Relaxed structures from a DFT study of these cases:
- a regular C-C bond with added S near the interface of SiO2 on the polar faces of 4H-SiC (model 4)
- a regular C-C bond near the interface of SiO2 on the polar faces of 4H-SiC (model 4)

They can include metastable forms and reference structures, such as a clean host or a free molecule. Learned potentials proposed many of the starting structures, and made any amorphous part.

A periodic cell (C92H8O62SSi118, charge +4), relaxed in r2SCAN:
281
Lattice="11.0972 0 0 -0.4268 11.089 0 -0.2095 -0.4619 25.8273" pbc="T T T"
C 10.214 9.207 0.544
C 8.878 4.116 0.638
C 7.177 9.953 0.648
C 1.644 0.387 0.695
C 9.734 1.123 0.702
C 6.709 1.918 0.681
C 0.755 3.324 0.698
C -0.052 6.272 0.744
C 2.191 8.556 0.731
C 4.184 10.664 0.727
C 3.761 2.573 0.812
C 5.918 4.702 0.78
C 2.945 5.529 0.762
C 8.041 7.031 0.775
C 5.062 7.73 0.812
Si 8.919 10.468 1.248
Si 6.305 0.167 1.25
Si 0.343 1.611 1.331
Si 8.443 2.377 1.29
Si 2.461 3.816 1.342
Si 10.582 4.566 1.331
Si 1.664 6.79 1.288
Si 9.762 7.526 1.299
Si 0.786 9.758 1.303
Si 3.336 0.845 1.364
Si 7.624 5.31 1.361
Si 4.631 6.012 1.357
Si 6.758 8.241 1.371
Si 5.429 3.052 1.506
Si 3.84 8.986 1.51
C 6.347 0.126 3.185
C 0.358 1.593 3.223
C 8.466 2.344 3.204
C 2.483 3.808 3.243
C 10.596 4.553 3.226
C 7.615 5.292 3.25
C 1.655 6.789 3.202
C 9.758 7.519 3.206
C 0.79 9.722 3.201
C 8.907 10.459 3.17
C 3.351 0.843 3.254
C 5.47 3.055 3.34
C 4.65 6.013 3.252
C 6.77 8.256 3.253
C 3.805 8.985 3.339
Si 9.749 1.096 3.838
Si -0.056 6.281 3.841
Si 10.181 9.228 3.845
Si 7.203 9.977 3.848
Si 1.641 0.356 3.862
Si 6.781 1.827 3.882
Si 3.757 2.567 3.908
Si 0.779 3.315 3.864
Si 8.901 4.052 3.866
Si 5.923 4.787 3.909
Si 2.929 5.532 3.858
Si 8.059 7.015 3.869
Si 5.087 7.732 3.91
Si 2.074 8.489 3.88
Si 4.228 10.721 3.894
C 1.637 0.363 5.749
C 9.741 1.1 5.736
C 0.774 3.318 5.747
C 2.919 5.542 5.742
C -0.069 6.283 5.732
C 10.173 9.242 5.735
C 7.192 9.982 5.743
C 6.768 1.834 5.771
C 3.763 2.576 5.78
C 8.891 4.055 5.751
C 5.913 4.797 5.78
C 8.044 7.018 5.755
C 5.066 7.752 5.779
C 2.062 8.502 5.757
C 4.216 10.724 5.774
Si 8.047 0.604 6.402
Si 5.059 1.351 6.416
Si 2.056 2.091 6.392
Si 10.169 2.818 6.388
Si 7.195 3.558 6.407
Si 4.2 4.303 6.388
Si 1.209 5.043 6.367
Si 9.325 5.778 6.38
Si 6.34 6.516 6.409
Si 3.35 7.264 6.386
Si 0.355 8.004 6.38
Si 8.47 8.744 6.382
Si 5.494 9.482 6.404
Si 2.5 10.226 6.39
Si 10.6 10.963 6.38
C -0.069 -0.117 8.277
C 8.04 0.605 8.3
C 5.052 1.35 8.32
C 2.054 2.103 8.281
C 10.161 2.818 8.29
C 7.189 3.559 8.305
C 4.197 4.302 8.271
C 1.206 5.046 8.252
C 9.314 5.777 8.271
C 6.322 6.516 8.294
C 3.346 7.269 8.271
C 0.351 8.008 8.273
C 8.463 8.743 8.277
C 5.489 9.483 8.303
C 2.499 10.231 8.282
Si 1.643 0.381 8.894
Si 9.738 1.094 8.934
Si 6.765 1.837 8.939
Si 3.758 2.591 8.902
Si 0.764 3.335 8.895
Si 8.895 4.059 8.927
Si 5.898 4.786 8.912
Si 2.916 5.539 8.863
Si -0.076 6.272 8.877
Si 8.028 7.012 8.892
Si 5.047 7.759 8.918
Si 2.066 8.503 8.887
Si 10.168 9.251 8.893
Si 7.197 9.974 8.934
Si 4.204 10.706 8.935
C 2.916 5.54 10.731
C 1.655 0.397 10.78
C 9.734 1.087 10.845
C 6.764 1.831 10.841
C 3.751 2.592 10.812
C 0.742 3.344 10.793
C 8.891 4.061 10.834
C 5.884 4.771 10.81
C -0.075 6.272 10.753
C 8.019 7.005 10.764
C 5.044 7.754 10.817
C 2.064 8.503 10.77
C 10.176 9.256 10.775
C 7.2 9.97 10.838
C 4.209 10.696 10.846
Si 1.633 6.765 11.341
Si 9.74 7.515 11.328
Si 3.37 0.867 11.423
Si 0.349 1.611 11.407
Si 5.457 3.041 11.438
Si 2.446 3.845 11.378
Si 7.587 5.282 11.419
Si 4.603 6.02 11.399
Si 6.764 8.244 11.435
Si 0.796 9.758 11.364
Si 6.352 0.103 11.482
Si 8.471 2.341 11.485
Si 10.582 4.593 11.478
Si 3.748 8.961 11.473
Si 8.902 10.439 11.512
C 9.732 7.517 13.146
C 1.647 6.721 13.191
C 0.845 9.818 13.214
C 0.353 1.621 13.273
C 2.253 4.016 13.25
C 7.535 5.259 13.304
C 4.585 5.997 13.279
C 6.776 8.227 13.328
C 6.367 0.088 13.393
C 3.468 0.959 13.361
C 8.482 2.343 13.413
C 5.344 2.929 13.371
C 3.732 8.919 13.45
C 10.57 4.643 13.488
C 8.918 10.401 13.54
Si 8.091 6.999 13.839
Si 1.656 0.423 13.892
C 4.148 2.18 13.92
Si 5.807 4.759 13.943
Si 9.778 1.079 14.006
Si 0.711 3.31 14.013
Si 8.816 4.102 14.049
Si 2.91 5.582 13.958
Si -0.034 6.492 13.961
Si 5.104 7.676 13.952
Si 1.893 8.451 13.956
Si 10.34 9.102 13.951
Si 4.247 10.633 13.991
Si 6.82 1.791 14.055
Si 7.153 9.905 14.093
C 0.366 8.013 15.166
O 8.445 6.956 15.438
O 1.472 0.49 15.537
S 3.848 2.59 15.541
O 10.009 1.165 15.639
O 0.76 3.04 15.637
O 5.654 4.904 15.558
O 2.819 5.537 15.567
O 5.378 7.49 15.558
O 4.24 10.584 15.619
O 6.943 1.945 15.667
O 8.584 4.335 15.664
O 6.772 9.865 15.712
H 3.012 1.567 15.841
Si 0.384 1.542 16.225
H 0.373 8.069 16.248
Si 8.469 5.737 16.522
Si 5.623 6.218 16.558
Si 5.455 10.195 16.656
Si 2.91 5.555 17.199
Si 6.764 1.862 17.293
O 7.06 6.025 17.321
O 9.817 5.729 17.385
O 4.328 6.308 17.526
O 6.175 0.397 17.559
O 1.45 6.137 17.579
O 5.658 2.959 17.704
O 0.538 1.461 17.791
O 4.899 9.17 17.786
O 3.238 4.136 17.917
O 8.088 1.949 18.222
Si -0.03 6.22 18.275
O -0.386 7.77 18.595
Si 4.504 3.471 18.725
O 10.495 10.392 19.171
Si 0.236 0.88 19.279
Si 4.58 9.605 19.339
O 3.919 -0.289 19.439
O 3.783 2.258 19.45
O 0.042 5.229 19.567
Si -0.023 8.957 19.641
Si 8.52 1.97 19.81
O 5.345 4.373 19.779
O 1.582 8.99 19.755
O 10.14 1.803 19.871
O 5.953 10.032 20.014
O 1.605 0.951 20.129
Si 3.221 0.957 20.185
O 2.252 6.455 20.245
O 4.034 8.353 20.212
O 7.901 3.385 20.356
Si 2.528 8.011 20.632
O 7.973 0.77 20.762
Si 1.086 5.437 20.77
Si 6.442 3.89 20.892
O 8.246 9.268 20.935
O -0.513 8.492 21.116
Si 7.072 10.353 21.089
O 1.824 4.14 21.409
O 5.824 2.576 21.6
O 8.575 6.744 21.726
O 3.663 1.066 21.75
Si 9.148 8.256 21.793
O 6.558 5.11 21.938
O 0.391 6.156 22.046
O 2.14 8.207 22.213
Si 4.579 2.148 22.511
O 6.551 10.074 22.608
Si 7.505 6.106 22.763
Si 2.466 4.367 22.898
O 3.805 3.499 22.963
Si 1.39 7.008 23.023
O 2.622 5.948 23.312
O 6.648 7.371 23.406
O 9.17 8.555 23.41
Si 6.252 8.936 23.713
O 5.199 1.524 23.891
O 8.261 5.196 23.922
O 7.655 2.556 24.044
O 4.647 9.01 23.962
O 2.97 -0.345 24.13
O 0.989 1.429 24.097
O 10.125 3.257 24.087
O 1.498 3.924 24.098
O -0.022 10.052 24.067
O 0.338 7.457 24.184
Si 10.376 8.667 24.485
Si 1.468 0.002 24.649
Si 8.659 3.738 24.558
Si 0.479 2.848 24.664
Si 6.27 2.271 24.836
Si 3.471 9.631 24.849
O 7.028 9.49 25.052
O 5.746 3.842 25.214
O 2.44 8.337 25.202
H 9.53 0.67 25.429
H 3.62 2.122 25.545
H 2.77 5.08 25.498
H -0.263 5.794 25.476
H 7.796 6.562 25.511
H 4.795 7.275 25.546

A periodic cell (C92H8O62SSi118, charge +4), relaxed in r2SCAN:
281
Lattice="11.0972 0 0 -0.4268 11.089 0 -0.2095 -0.4619 25.8273" pbc="T T T"
C 10.215 9.206 0.546
C 8.88 4.116 0.641
C 7.179 9.953 0.647
C 1.646 0.387 0.696
C 9.736 1.123 0.704
C 6.711 1.919 0.683
C 0.757 3.325 0.699
C -0.05 6.271 0.745
C 2.193 8.555 0.731
C 4.186 10.663 0.728
C 3.763 2.573 0.814
C 5.92 4.701 0.782
C 2.947 5.529 0.764
C 8.043 7.031 0.778
C 5.064 7.729 0.815
Si 6.306 0.169 1.253
Si 0.345 1.612 1.333
Si 8.445 2.378 1.292
Si 2.462 3.816 1.344
Si 10.584 4.565 1.333
Si 1.665 6.789 1.29
Si 9.764 7.527 1.302
Si 0.787 9.759 1.306
Si 8.922 10.469 1.252
Si 3.337 0.845 1.366
Si 7.627 5.31 1.365
Si 4.632 6.012 1.361
Si 6.76 8.241 1.374
Si 5.43 3.052 1.509
Si 3.842 8.987 1.513
C 6.349 0.126 3.187
C 0.36 1.593 3.225
C 8.469 2.345 3.207
C 2.484 3.808 3.245
C 10.598 4.553 3.229
C 1.656 6.789 3.204
C 9.76 7.519 3.208
C 0.792 9.721 3.204
C 8.908 10.459 3.173
C 3.352 0.843 3.256
C 5.472 3.055 3.342
C 7.617 5.292 3.253
C 4.651 6.013 3.255
C 6.772 8.256 3.256
C 3.806 8.984 3.341
Si 9.75 1.097 3.841
Si -0.055 6.28 3.845
Si 10.182 9.227 3.847
Si 1.643 0.356 3.864
Si 6.783 1.828 3.883
Si 3.758 2.567 3.91
Si 0.781 3.316 3.867
Si 8.904 4.052 3.87
Si 5.925 4.787 3.912
Si 2.93 5.531 3.861
Si 8.061 7.015 3.871
Si 5.087 7.732 3.914
Si 2.075 8.488 3.884
Si 7.204 9.978 3.85
Si 4.229 10.721 3.895
C 9.744 1.101 5.741
C 2.921 5.54 5.745
C -0.066 6.281 5.737
C 10.176 9.24 5.737
C 7.194 9.982 5.746
C 1.639 0.361 5.751
C 6.772 1.835 5.771
C 3.767 2.574 5.781
C 0.778 3.317 5.752
C 8.896 4.054 5.758
C 5.917 4.796 5.782
C 8.047 7.018 5.758
C 5.067 7.751 5.783
C 2.064 8.499 5.761
C 4.218 10.722 5.773
Si 8.05 0.605 6.405
Si 5.065 1.348 6.414
Si 2.059 2.089 6.395
Si 10.176 2.818 6.397
Si 7.2 3.558 6.411
Si 4.203 4.302 6.391
Si 1.213 5.041 6.375
Si 9.328 5.777 6.385
Si 6.343 6.517 6.41
Si 3.352 7.26 6.393
Si 0.357 8.003 6.385
Si 8.471 8.744 6.384
Si 5.495 9.482 6.407
Si 2.502 10.223 6.392
Si 10.601 10.961 6.381
C 11.025 -0.118 8.277
C 8.04 0.608 8.304
C 5.06 1.345 8.309
C 2.058 2.101 8.281
C 10.171 2.82 8.303
C 7.195 3.561 8.309
C 4.202 4.3 8.271
C 1.21 5.043 8.262
C 9.317 5.778 8.277
C 6.325 6.52 8.292
C 3.346 7.261 8.28
C 0.351 8.007 8.277
C 8.461 8.746 8.279
C 5.488 9.484 8.306
C 2.499 10.226 8.283
Si 1.64 0.38 8.894
Si 9.738 1.096 8.943
Si 6.762 1.844 8.947
Si 3.769 2.583 8.899
Si 0.778 3.334 8.921
Si 8.901 4.06 8.939
Si 5.899 4.793 8.913
Si 2.917 5.528 8.887
Si -0.073 6.271 8.89
Si 8.028 7.015 8.896
Si 5.047 7.76 8.923
Si 2.065 8.499 8.896
Si 10.165 9.252 8.897
Si 7.192 9.979 8.941
Si 4.201 10.709 8.94
C 1.645 0.388 10.767
C 9.729 1.088 10.85
C 6.766 1.839 10.85
C 3.774 2.572 10.774
C 0.775 3.34 10.822
C 8.907 4.06 10.845
C 5.894 4.78 10.798
C 2.924 5.508 10.757
C -0.065 6.266 10.765
C 8.022 7.01 10.765
C 5.044 7.758 10.817
C 2.066 8.488 10.775
C 10.17 9.254 10.777
C 7.195 9.977 10.844
C 4.199 10.697 10.849
Si 9.741 7.514 11.341
Si 3.351 0.875 11.431
Si 0.345 1.609 11.422
Si 2.505 3.79 11.43
Si 7.591 5.289 11.429
Si 4.605 6.028 11.412
Si 1.647 6.748 11.373
Si 6.757 8.253 11.445
Si 0.791 9.754 11.37
Si 6.335 0.121 11.497
Si 8.464 2.349 11.51
Si 5.446 3.066 11.451
Si 10.604 4.587 11.511
Si 3.741 8.968 11.486
Si 8.893 10.446 11.532
C 1.689 6.684 13.213
C 9.741 7.504 13.155
C 0.836 9.794 13.211
C 0.328 1.607 13.274
C 2.606 3.664 13.342
C 7.556 5.269 13.305
C 4.589 6.019 13.28
C 6.769 8.241 13.331
C 6.335 0.119 13.397
C 3.382 1.006 13.351
C 8.451 2.357 13.427
C 5.31 3.003 13.375
C 3.721 8.951 13.446
C 10.626 4.612 13.504
C 8.902 10.408 13.545
C 3.746 2.5 13.806
Si 8.096 7.004 13.849
Si 1.635 0.402 13.889
Si 5.817 4.778 13.933
Si 2.928 5.459 13.929
Si 9.764 1.091 14.029
Si 0.819 3.274 13.987
Si -0.004 6.468 13.971
Si 5.088 7.692 13.956
Si 1.893 8.407 13.956
Si 10.35 9.083 13.971
Si 4.188 10.699 13.977
Si 6.734 1.849 14.058
Si 8.854 4.108 14.062
Si 7.132 9.923 14.102
C 0.376 8.002 15.175
O 8.431 6.978 15.447
O 1.452 0.452 15.525
O 5.683 4.936 15.549
S 3.712 2.598 15.612
O 0.778 3.03 15.622
O 2.817 5.454 15.553
O 5.371 7.52 15.561
O 4.222 10.592 15.616
O 10.015 1.182 15.654
O 6.904 1.966 15.674
O 8.593 4.356 15.67
O 6.759 9.883 15.718
H 4.009 1.308 15.887
Si 0.417 1.535 16.218
H 0.38 8.061 16.257
Si 8.46 5.755 16.531
Si 5.62 6.237 16.551
Si 5.438 10.204 16.655
Si 2.895 5.552 17.185
Si 6.718 1.887 17.294
O 7.052 6.048 17.33
O 9.805 5.753 17.396
O 1.44 6.167 17.545
O 4.312 6.315 17.497
O 6.136 0.416 17.554
O 5.587 2.969 17.688
O 0.557 1.462 17.788
O 4.887 9.182 17.79
O 3.192 4.189 18.011
O 8.032 1.977 18.237
Si -0.027 6.238 18.266
O -0.382 7.785 18.601
Si 4.473 3.497 18.75
O 10.486 10.404 19.177
Si 0.234 0.892 19.271
Si 4.571 9.628 19.342
O 3.909 -0.269 19.439
O 3.775 2.281 19.492
O 0.059 5.239 19.552
Si -0.025 8.971 19.646
O 10.128 1.817 19.845
Si 8.509 1.981 19.812
O 5.36 4.378 19.786
O 1.579 9.01 19.769
O 5.946 10.06 20.012
O 1.591 0.962 20.143
Si 3.207 0.968 20.197
O 2.259 6.474 20.243
O 4.034 8.379 20.225
O 7.907 3.392 20.384
Si 2.528 8.029 20.637
O 7.983 0.774 20.771
Si 1.098 5.448 20.758
Si 6.443 3.892 20.905
O 8.23 9.261 20.934
O 10.578 8.505 21.122
Si 7.069 10.361 21.088
O 1.834 4.152 21.404
O 5.819 2.578 21.61
O 8.576 6.744 21.733
O 3.654 1.061 21.765
Si 9.143 8.259 21.793
O 6.553 5.11 21.957
O 0.395 6.161 22.035
O 2.14 8.215 22.221
Si 4.572 2.147 22.516
O 6.548 10.077 22.61
Si 7.506 6.107 22.769
Si 2.464 4.372 22.897
O 3.798 3.497 22.975
Si 1.388 7.011 23.019
O 2.62 5.952 23.316
O 6.652 7.373 23.416
O 9.165 8.562 23.412
Si 6.254 8.938 23.713
O 5.194 1.523 23.898
O 8.266 5.198 23.929
O 7.653 2.557 24.047
O 4.649 9.007 23.967
O 2.971 -0.347 24.134
O 0.997 1.431 24.1
O 10.123 3.249 24.09
O 1.489 3.932 24.094
O -0.023 10.054 24.071
O 0.335 7.457 24.181
Si 10.374 8.668 24.483
Si 1.47 0.002 24.65
Si 8.66 3.737 24.56
Si 0.48 2.849 24.664
Si 6.269 2.271 24.837
Si 3.472 9.629 24.85
O 7.027 9.497 25.055
O 5.748 3.843 25.218
O 2.439 8.336 25.205
H 9.532 0.67 25.431
H 3.622 2.122 25.547
H 2.772 5.079 25.499
H -0.26 5.794 25.477
H 7.799 6.56 25.514
H 4.796 7.274 25.548

A periodic cell (C92H8O62SSi118, charge +2, net moment 2 μB), relaxed in r2SCAN:
281
Lattice="11.0972 0 0 -0.4268 11.089 0 -0.2095 -0.4619 25.8273" pbc="T T T"
C 10.214 9.21 0.548
C 8.884 4.117 0.643
C 1.646 0.389 0.702
C 9.738 1.122 0.711
C 6.713 1.917 0.684
C 0.761 3.326 0.704
C 2.187 8.557 0.749
C 7.177 9.961 0.669
C 4.183 10.663 0.734
C 3.767 2.572 0.821
C 5.921 4.709 0.798
C 2.947 5.53 0.77
C -0.046 6.275 0.752
C 8.045 7.031 0.784
C 5.069 7.733 0.819
Si 6.312 0.157 1.252
Si 0.349 1.608 1.336
Si 8.449 2.373 1.294
Si 2.473 3.815 1.348
Si 10.591 4.566 1.336
Si 1.674 6.787 1.295
Si 9.768 7.522 1.303
Si 0.798 9.75 1.304
Si 8.921 10.462 1.252
Si 3.345 0.841 1.369
Si 7.628 5.306 1.368
Si 4.64 6.008 1.359
Si 6.767 8.24 1.376
Si 5.44 3.053 1.511
Si 3.842 8.976 1.51
C 6.35 0.126 3.191
C 0.363 1.594 3.228
C 8.471 2.346 3.208
C 2.489 3.809 3.249
C 10.602 4.554 3.231
C 1.661 6.787 3.211
C 9.764 7.52 3.212
C 0.795 9.722 3.207
C 8.912 10.459 3.177
C 3.355 0.843 3.259
C 5.476 3.056 3.345
C 7.623 5.291 3.257
C 4.655 6.014 3.259
C 6.775 8.255 3.26
C 3.809 8.983 3.342
Si 9.752 1.099 3.839
Si -0.052 6.284 3.844
Si 10.185 9.232 3.846
Si 7.204 9.981 3.846
Si 1.643 0.357 3.863
Si 6.782 1.829 3.882
Si 3.76 2.568 3.908
Si 0.783 3.319 3.866
Si 8.905 4.055 3.87
Si 5.926 4.791 3.909
Si 2.933 5.535 3.861
Si 8.063 7.018 3.87
Si 5.088 7.736 3.912
Si 2.077 8.492 3.881
Si 4.23 10.722 3.892
C 9.748 1.101 5.74
C 2.926 5.54 5.747
C -0.061 6.281 5.738
C 10.18 9.24 5.738
C 7.198 9.982 5.745
C 1.642 0.361 5.751
C 6.776 1.835 5.771
C 3.771 2.574 5.781
C 0.782 3.317 5.751
C 8.901 4.053 5.758
C 5.922 4.796 5.782
C 8.052 7.017 5.758
C 5.071 7.751 5.783
C 2.068 8.499 5.761
C 4.221 10.721 5.773
Si 8.052 0.606 6.402
Si 5.068 1.348 6.411
Si 2.062 2.09 6.393
Si 10.179 2.82 6.395
Si 7.203 3.559 6.409
Si 4.207 4.303 6.389
Si 1.217 5.043 6.374
Si 9.332 5.779 6.384
Si 6.346 6.518 6.408
Si 3.355 7.261 6.391
Si 0.36 8.004 6.383
Si 8.474 8.745 6.382
Si 5.498 9.483 6.404
Si 2.505 10.224 6.39
Si 10.604 10.962 6.38
C -0.068 -0.119 8.275
C 8.046 0.608 8.302
C 5.066 1.344 8.307
C 2.064 2.1 8.28
C 10.177 2.819 8.301
C 7.2 3.561 8.308
C 4.208 4.3 8.27
C 1.216 5.043 8.261
C 9.323 5.778 8.277
C 6.33 6.519 8.293
C 3.352 7.261 8.278
C 0.357 8.006 8.277
C 8.467 8.745 8.277
C 5.493 9.483 8.304
C 2.504 10.226 8.282
Si 1.646 0.377 8.89
Si 9.744 1.095 8.938
Si 6.769 1.841 8.941
Si 3.777 2.58 8.894
Si 0.784 3.332 8.916
Si 8.908 4.058 8.935
Si 5.907 4.79 8.911
Si 2.925 5.526 8.883
Si -0.065 6.269 8.887
Si 8.036 7.014 8.893
Si 5.053 7.759 8.92
Si 2.072 8.496 8.894
Si 10.171 9.249 8.894
Si 7.2 9.977 8.936
Si 4.207 10.707 8.935
C 1.649 0.388 10.764
C 9.735 1.089 10.846
C 6.769 1.841 10.847
C 3.78 2.573 10.771
C 0.782 3.339 10.819
C 8.911 4.061 10.842
C 5.899 4.782 10.8
C 2.929 5.51 10.754
C -0.06 6.267 10.761
C 8.027 7.01 10.762
C 5.049 7.76 10.815
C 2.071 8.49 10.773
C 10.175 9.253 10.774
C 7.2 9.978 10.84
C 4.205 10.699 10.846
Si 9.751 7.51 11.333
Si 3.355 0.872 11.416
Si 0.352 1.604 11.41
Si 5.457 3.059 11.437
Si 2.512 3.788 11.412
Si 7.603 5.287 11.42
Si 4.614 6.027 11.401
Si 1.655 6.746 11.362
Si 6.767 8.251 11.434
Si 0.798 9.749 11.36
Si 6.346 0.116 11.483
Si 8.475 2.345 11.496
Si 10.613 4.584 11.496
Si 3.75 8.967 11.477
Si 8.904 10.443 11.518
C 9.745 7.506 13.15
C 1.69 6.69 13.208
C 0.838 9.795 13.205
C 3.385 1.008 13.343
C 0.333 1.608 13.269
C 2.614 3.666 13.331
C 7.564 5.274 13.302
C 4.593 6.027 13.275
C 6.774 8.244 13.325
C 6.344 0.119 13.388
C 8.456 2.357 13.423
C 5.315 3.011 13.378
C 3.728 8.961 13.449
C 10.635 4.61 13.5
C 8.911 10.41 13.545
C 3.738 2.536 13.77
Si 8.095 7.015 13.83
Si 1.637 0.408 13.865
Si 5.818 4.792 13.909
Si 2.928 5.475 13.903
Si 5.088 7.706 13.936
Si 1.892 8.421 13.942
Si 9.764 1.098 14.009
Si 6.737 1.853 14.028
Si 0.82 3.282 13.963
Si 8.855 4.114 14.039
Si -0.007 6.477 13.95
Si 10.339 9.098 13.95
Si 4.193 10.718 13.953
Si 7.135 9.932 14.075
C 0.372 8.014 15.163
O 8.426 6.983 15.439
O 1.489 0.466 15.516
O 5.665 4.923 15.538
O 2.82 5.441 15.539
O 5.37 7.52 15.55
O 10.031 1.19 15.643
S 3.715 2.6 15.584
O 0.823 3.027 15.609
O 4.23 10.643 15.608
O 6.893 1.959 15.66
O 8.599 4.355 15.66
O 6.758 9.883 15.704
H 4.115 1.322 15.83
Si 0.433 1.536 16.192
H 0.372 8.073 16.244
Si 8.458 5.755 16.507
Si 5.617 6.234 16.526
Si 5.443 10.212 16.633
Si 2.895 5.554 17.162
Si 6.72 1.883 17.272
O 7.047 6.038 17.313
O 9.793 5.756 17.398
O 1.439 6.163 17.536
O 4.311 6.314 17.484
O 6.165 0.406 17.558
O 5.551 2.941 17.647
O 0.569 1.464 17.77
O 4.874 9.197 17.771
O 3.191 4.191 17.995
O 8.02 2.008 18.23
Si -0.029 6.24 18.25
O -0.377 7.788 18.592
Si 4.471 3.496 18.731
Si 0.239 0.894 19.249
O 10.49 10.406 19.161
Si 4.574 9.634 19.326
O 3.919 -0.254 19.439
O 3.765 2.295 19.491
O 0.06 5.25 19.546
Si -0.025 8.973 19.636
O 10.127 1.813 19.823
Si 8.507 1.982 19.801
O 5.385 4.368 19.751
O 1.579 9.019 19.761
O 5.952 10.044 20.002
O 1.591 0.964 20.131
Si 3.208 0.978 20.197
O 2.261 6.482 20.231
O 4.03 8.386 20.206
O 7.919 3.392 20.391
Si 2.527 8.036 20.63
O 7.977 0.77 20.749
Si 1.098 5.461 20.754
Si 6.45 3.896 20.897
O 8.239 9.266 20.929
O 10.579 8.51 21.11
Si 7.069 10.355 21.086
O 1.829 4.162 21.397
O 5.814 2.585 21.595
O 8.58 6.75 21.731
O 3.656 1.074 21.762
Si 9.148 8.264 21.798
O 6.555 5.125 21.933
O 0.399 6.178 22.028
O 2.143 8.221 22.211
Si 4.577 2.157 22.52
O 6.551 10.079 22.604
Si 7.507 6.113 22.77
Si 2.458 4.377 22.896
O 3.798 3.51 22.955
Si 1.39 7.024 23.025
O 2.619 5.957 23.304
O 6.648 7.381 23.397
O 9.175 8.57 23.408
Si 6.253 8.949 23.727
O 5.204 1.536 23.891
O 8.263 5.192 23.916
O 7.655 2.559 24.044
O 4.646 9.023 23.954
O 2.973 -0.344 24.137
O 1.001 1.434 24.103
O 10.125 3.251 24.09
O 1.483 3.931 24.083
O -0.019 10.06 24.07
O 0.33 7.466 24.174
Si 10.374 8.679 24.5
Si 8.661 3.736 24.573
Si 1.474 0.004 24.666
Si 0.48 2.849 24.677
Si 6.274 2.277 24.851
Si 3.47 9.627 24.863
O 7.037 9.486 25.053
O 5.745 3.841 25.218
O 2.448 8.332 25.2
H 9.533 0.67 25.438
H 2.774 5.078 25.506
H -0.258 5.796 25.484
H 7.798 6.566 25.521
H 3.625 2.121 25.555
H 4.801 7.276 25.553
